Calculated properties

Task: estimate the HSE06 result for MgK2GeSe4 in I-42m.
Answer: calculated band gap 2.91 eV

Task: estimate the r2SCAN result for TaZrN in P4/nmm.
Answer: Allen-Dynes logarithmic average frequency ωln calculated with the r2SCAN functional 22.9 meV, London magnetic penetration depth of the defect-free crystal from r2SCAN 46 nm, ξ0 (clean limit, r2SCAN) 279 nm, r2SCAN superconducting gap anisotropy on the Fermi surface 176 % and λ⟨ω²⟩ (r2SCAN) 564 meV²

Task: estimate the HSE06+D3 result for P4O7Se in P21/c.
Answer: cell volume per atom 15.9 Å3/atom

Q: What does AFQMC on cohesion (with the RPA's size correction) give for NaRb2P in P6_3/mmc?
A: The AFQMC cohesive energy is 1.85 eV/atom and the ratio of the correlation contribution to the total cohesive energy is 59.8 %.